Computed values

At the r²SCAN+rVV10 level, Si(BO3)Cl [P-3] shows a volume per atom of 17.0 Å^3/atom. At the r²SCAN+rVV10 level, Ba3BeSe4 [I-43m] shows a net spin moment of 0.00 μB per atom. At the r2SCAN meta-GGA level, Cu4Mn5F18 [P2_1/c] shows a volume per atom of 12.3 Å^3/atom. According to r²SCAN+rVV10, Sn2ClF7 [P4mm] has a low-frequency dielectric constant of 6.6. According to DD-r²SCANH with spin-orbit coupling, CuAu3S2 [R-3m] has a minimum direct energy gap less the fundamental gap with the dielectric-dependent hybrid DD-r²SCANH of 0.00 eV. At the DFT (PBE) level, LaPtGeH [I4_1md] shows a crystal density of 9.61 g/cm^3, an E_hull (compound itself excluded from the hull) of 49 meV/atom, an E_coh per atom of 4.76 eV/atom and an electronic density of states at the Fermi level N(E_F) of 0.60 per eV per atom. At the r2SCAN meta-GGA level, CuGaGeS4 [I-4] shows a volume per atom of 20.5 Å^3/atom. According to r²SCAN+U, Sr2CoGaO5 [Pbam] has a volume per atom of 12.5 Å^3/atom.